DFT results

compound & symmetry & case & method & average DOS within approximately ±0.2 eV of the Fermi level [states/eV per atom] \\
\hline
PtNiSi2 & Pmc21 & (010) surface, 5.8 Å film & PBEsol & 0.603 \\